Computed values

Task: estimate the r2SCAN on HSE06 geometries result for the V_{Si}–Li_{i} complex in diamond cubic elemental silicon [#227] (charge +1, spin 1, about Cs symmetry, nucleus: Si with 4 Si at 2.35 to 2.36 Å, 3.66 Å from the atom with the most spin, mean of 2 alike).
Answer: atomic spin population (Voronoi partitioning) 0.034 electrons

Q: What does r2SCAN+rVV10 + transition-state theory with a kT/h prefactor give for an O dangling bond (backed by one Si) near the interface of SiO2 on Si(001) (3.8 Å into the amorphous SiO2 from interface 1, total charge 0, reaction: O-H + H′2 → O-H′ + HH′) (remark: one path at one site in one model; the same calculation in HSE06 missed its lab check)?
A: The log10 of the ZPE-corrected reverse rate constant in s⁻¹ at 125 °C is -21.9 and the log10 of the ZPE-corrected reverse rate constant in s⁻¹ at 400 °C is -7.4.

Task: estimate the HSE06-D3(BJ)//r2SCAN+rVV10 result for the reaction O-H* + CoCp2 → O-Co(C5H5)* + CpH (CoCp2 = bis(cyclopentadienyl)cobalt) on amorphous SiO2 with 4.1 OH/nm² (1.45 nm² cell) (remark: r2SCAN+rVV10 missed its lab check on barriers; a spin crossing wasn't calculated; one patch of a glass that a learned potential made; other bonds change too; the slab has a lower form).
Answer: ETS − EIS, with the adsorbed state as initial state (IS) 1.12 eV and TS energy relative to separated reactants 0.14 eV

Task: estimate the B2GP-PLYP-D3(BJ)//ωB97X-D3(BJ) result for vapor-phase H3PO3 splitting into neutral HOPHO and OH fragments (parent molecule: phosphonic acid) (remark: not checked against measurements).
Answer: ΔE_diss(0 K) 5.00 eV

Q: What does RPBE//r2SCAN+rVV10 give for the reaction 2 P (top layer) → P2(g) + a dimer vacancy (desorption of a group V dimer) at the two atoms of one dimer (bare P and bare P) on clean Si(001)-2×1, strained by −3.0% in its plane, with its top layer of P (2.22 nm² cell) (remark: not checked against measurements; for the first to leave a perfect terrace; no saddle was found)?
A: The activation energy is 5.34 eV.

Q: What does PBEsol on r2SCAN geometries give for a Ru_{Mo} center in moly disilicide [#139] (rich limits set by the pure elements or spontaneous vacancies, ignoring other compounds) (remark: not checked against measurements; may not be converged with the cell's size)?
A: The solution energy of Ru under Mo-rich conditions, relative to bulk Ru is 0.55 eV and the solution energy of Ru under Si-rich conditions, relative to bulk Ru is -1.25 eV.

Task: estimate the HSE06 on r2SCAN geometries result for an In atom (neighbours O at 2.05, 2.12, 2.18, 2.19 and 2.22 Å; nearest metal Zn at 3.06 Å; 4.6 Å from the defect) at an O vacancy holding one H (charge 0; as H on metal; the missing O was bonded to 3 In; nearest metals In at 2.1 Å, In at 2.1 Å, In at 2.2 Å, Zn at 2.9 Å and Ga at 3.5 Å) in amorphous InGaZnO4 (cooled at 3 K/ps) (remark: not checked against measurements; a learned potential made the glass; it may ionize in a larger cell; this method's Ga and In couplings were 30 to 70% too small in two measured radicals; the isotropic part lacks core polarization; this form is never the stable one in HSE06).
Answer: a_iso(¹¹⁵In) 167 MHz, smallest-magnitude principal value of the ¹¹⁵In hyperfine tensor 162 MHz, ¹¹⁵In A-tensor principal value (middle by absolute value) 163 MHz and ¹¹⁵In A-tensor principal value (largest by absolute value) 176 MHz

Task: estimate the transition-state theory on rev-vdW-DF2//r2SCAN+rVV10 result for the reaction [C4H9S]* + Hf(MeCp)2Me(OMe) → Me* + [C4H9S]Hf(MeCp)2(OMe) (Hf(MeCp)2Me(OMe) = methoxo(methyl)bis(methylcyclopentadienyl)hafnium) at a full inhibitor layer of butanethiol (bound by BuSH + OH* → C4H9S* + H2O; 3.3 per nm²) on amorphous HfO2 with 6.7 OH/nm² (1.19 nm² cell, gas at 10 Pa) (remark: not checked against measurements; one patch of a glass that a learned potential made; with estimated vibrations).
Answer: Arrhenius activation energy referenced to the adsorbed state at 250 °C 1.74 eV, log10 k_fwd (k_fwd in s⁻¹, adsorbed reactant) at 250 °C -6.3, log10 kr (reverse reaction, kr in s⁻¹) at 250 °C 9.0 and log10 of the reaction probability per surface collision at 250 °C -17.3